Task: estimate the HSE06 (partly with r2SCAN force constants) + T-matrix and Boltzmann transport result for carbon substituting for phosphorus (CP) in GaP (q = -1, without phonon-carrier scattering) (remark: the same calculation in r2SCAN missed its lab check on dopants that give free carriers; the defect's scattering is probably a little low).
Answer: κL at 300 K with 1 × 10¹⁷ defects/cm³ 114 W/mK, lattice component of the thermal conductivity at 300 K with 1 × 10¹⁸ defects per cm³ 113 W/mK, lattice thermal conductivity (LTC) with 1 × 10^19 defects/cm^3 at T = 300 K 109 W/mK, kph (300 K, defect conc. 1e20 cm⁻³) 84.8 W/mK and κ_lat(300 K) at a defect concentration of 1×10²¹ cm⁻³ 41.0 W/mK

Q: What does PW6B95-D3(BJ)//ωB97X-D3(BJ) give for the gas-phase ligand exchange SiH2I2 + Al(C2H5)3 → SiHI2CH2CH3 + AlH(C2H5)2 (remark: not checked against measurements)?
A: The activation enthalpy at 298 K relative to the separated reactants on the singlet surface is 37.5 kJ/mol.

Task: estimate the LDA on r2SCAN+rVV10 geometries result for a vacuum-separated Hf0.5Zr0.5O2 (011) slab containing 8 cation planes and constructed from the non-centrosymmetric orthorhombic structure (space group Pca2_1) (spontaneous polarization along c, Hf/Zr/Hf/Zr plane sequence, top and bottom surfaces each with 4 H2O added per 37 Å²) (remark: not checked against measurements).
Answer: bulk energy of the parent phase with respect to monoclinic P21/c bulk 43.3 meV per cation

Q: What does r2SCAN+rVV10 give for the reaction Hf(NMe2)4 → C8H23HfN4* + H* (by C-H scission; Hf(NMe2)4 = tetrakis(dimethylamido)hafnium) at a full inhibitor layer of pyridine (bound by pyridine → C5H4N* + ½ H2; 4.6 per nm²) on pristine Mo(110) (A = 1.54 nm² per cell) (remark: not checked against measurements)?
A: The energy of the transition state with respect to the separated reactants is 1.46 eV, the activation energy Ea referenced to the adsorbed state is 2.16 eV and the shift of the transition-state energy by the inhibitor, inhibited less uninhibited surface, each at its best site is 4.71 eV.

Task: estimate the r2SCAN+rVV10 result for Y,Si-codoped polar orthorhombic (Pca2_1) ZrO2 with Y on 12.5% and Si on 6.25% of the cation sites and compensating vacancies on 3.12% of the O sites (unstressed, disorder represented by a single Zr26Y4Si2O62 quasirandom cell).
Answer: crystal volume per cation-sublattice site 34.21 Å^3 and average polar anion displacement relative to the fluorite structure 0.230 angstrom

Task: estimate the rev-vdW-DF2 result for a substitutional nitrogen impurity on a host site 4.5 Å below the stepped (211) face of rhodium (N displaced from the lattice site after relaxation) (remark: this method missed its lab check on pure metals).
Answer: substitution energy of N for Rh (N referenced to gas-phase NH3 minus 3/2 H2, Rh to solid Rh) 3.54 eV

Q: What does r2SCAN ΔSCF on r2SCAN+rVV10 geometries give for a C atom (bonded to H and 2 C; one of 5 alike) of intact adsorbed aniline on pristine (0001) facet of α-phase Al2O3 (adsorption density 0.73 nm⁻²) (remark: not checked against measurements)?
A: The core-level C 1s binding-energy shift (relative to C bonded to H and 2 C in gaseous aniline, 1.39 and 1.39 Å from its heavy neighbours) is 1.03 eV, the initial-state part of the C 1s shift (relative to C bonded to H and 2 C in gaseous aniline, 1.39 and 1.39 Å from its heavy neighbours) is 1.83 eV and the final-state (screening) part of the C 1s shift (relative to C bonded to H and 2 C in gaseous aniline, 1.39 and 1.39 Å from its heavy neighbours) is -0.80 eV.

Task: estimate the LDA on r2SCAN+rVV10 geometries result for a free-standing (100) film of 4 cation layers cut from non-polar orthorhombic (Pbcn) ZrO2 (indexed on a 5.0 × 5.6 × 5.2 Å cell, bare) (remark: not checked against measurements).
Answer: bulk energy of the parent phase with respect to monoclinic P21/c bulk 198.1 meV per cation